{"formula": "the reaction Mo(C6H6)(CO)3* → Mo(C6H6)(CO)2* + CO* on Mo(110) precovered with 11.4 H per nm²", "case": "1.75 nm² cell", "xc": "harmonic transition-state theory on rev-vdW-DF2", "remark": "this method missed its lab check on clean surfaces' barriers; the barrier may be too high, as the path starts above the reactants' lowest state; only an estimate, as no saddle converged; may be too fast, as any rise to the separated fragments isn't counted", "log₁₀ of the forward rate constant kf (s⁻¹) at 200 °C": 4.1, "log₁₀ of the forward rate constant kf (s⁻¹) at 300 °C": 5.7, "log₁₀ of the forward rate constant kf (s⁻¹) at 400 °C": 6.8, "log10 of the reactive uptake coefficient at 300 °C, excluding site blocking by the layer": 0.0}